{"formula": "α-AlF3(01-12) + 1 AlF3", "case": "reaction Al* + F* + Ga(NMe2)3(g) → Al(NMe2)* + GaF(NMe2)2(g) at the added Al atom (originally bonded to 5 F), 1.92 nm² cell", "xc": "RPBE//r²SCAN+rVV10", "remark": "not checked against measurements", "reaction energy for uptake of the ligand [eV]": 0.02}
{"formula": "MgAl2O4 spinel", "sg": "Fd-3m", "case": "As on Mg's site", "xc": "HSE06 hybrid DFT", "nearest-neighbour distance dNN of As (neighbour: O), charge +3 [angstrom]": 1.70, "arsenic displacement from the lattice site in the +3 charge state [angstrom]": 0.00, "nearest-neighbour distance dNN of As (neighbour: O), charge +1 [angstrom]": 1.97, "arsenic displacement from the lattice site in the +1 charge state [angstrom]": 0.00, "nearest-neighbour distance dNN of As (neighbour: O), charge 0 [angstrom]": 1.97, "arsenic displacement from the lattice site in the 0 charge state [angstrom]": 0.49}
{"formula": "Si-N bond breaking by acid hydrolysis (H3O⁺, aqueous) in the Si(OH)3-NHCH3 cluster model of SiCN", "case": "3 further explicit waters, etchant at 1 mol/L, associative path", "xc": "ωB97M-V/SMD//B3LYP-D4", "remark": "this method missed its lab check; the change with temperature is unreliable; ωB97M-V's Si-N barriers are far below those from measured etch rates", "effective activation Gibbs energy at 80 °C (maximum rise above the lowest preceding minimum, reactants included) [kJ/mol]": 34.3, "log10 of the pseudo-first-order Eyring rate constant per bond in s⁻¹ at 80 °C and 1 mol/L etchant": 7.8, "effective activation Gibbs energy at 160 °C (maximum rise above the lowest preceding minimum, reactants included) [kJ/mol]": 41.3, "log10 of the pseudo-first-order Eyring rate constant per bond in s⁻¹ at 160 °C and 1 mol/L etchant": 8.0}
{"formula": "trimolybdenum silicide", "sg": "Pm-3n, No. 223", "case": "site-exchange disorder, long-range order parameter 0.50, where 1 is ordered and 0 random", "xc": "LDA on PBEsol geometries", "N(EF) [states/(eV atom)]": 0.64, "energy per atom relative to the perfect crystal [eV/atom]": 0.240}
{"formula": "gaseous SnMeI2", "case": "name: diiodo(methyl)tin", "xc": "ωB97M-V//ωB97X-D3(BJ)", "remark": "not checked against measurements; probably a little low, as the bonds to iodine come out too short", "E(neutral) − E(anion) with both at the neutral equilibrium geometry [eV]": 2.46, "E(neutral) − E(anion) at the anion's equilibrium geometry [eV]": 3.54}
{"formula": "monoclinic hafnium dioxide", "sg": "P21/c, No. 14", "case": "substitutional Nb on the Hf site, charge -1, spin 1, about C1 symmetry, nucleus: O with 3 Hf at 2.11 to 2.21 Å and 1 Nb at 2.26 Å, 2.26 Å from the atom with the most spin", "xc": "r²SCAN on HSE06 geometries", "¹⁷O CQ [MHz]": -1.05, "spin-up minus spin-down electron count in the atom's Voronoi cell [electrons]": 0.047}
{"formula": "reduced-density amorphous InGaZnO4 (ρ = 4.75 g cm⁻³)", "case": "Zn atom (bonded to 4 O; 3.00 Å from the defect) at an O vacancy holding one H (charge -1; as H on metal; the missing O was bonded to 3 In; nearest metals In at 1.6 Å, In at 1.9 Å, In at 2.1 Å, Zn at 3.0 Å and Zn at 3.3 Å)", "xc": "LAK on r²SCAN geometries", "remark": "such values missed their lab check; a learned potential made the glass; it may ionize in a larger cell; metals trap two of the electrons, and in HSE06 such forms are almost never as stable as charge +1", "⁶⁷Zn C_Q [MHz]": 27.1}
{"formula": "an isolated pair of neutral Na and In atoms", "case": "lowest electronic state found, classical scattering by the repulsive part of the potential, by centre-of-mass energy", "xc": "scalar-relativistic MP2", "remark": "not checked against measurements", "transport cross-section σtr at E = 100 eV [Å²]": 3.59, "transport cross-section σtr at E = 300 eV [Å²]": 2.15, "transport cross-section σtr at E = 1000 eV [Å²]": 1.05, "transport cross-section σtr at E = 3000 eV [Å²]": 0.496}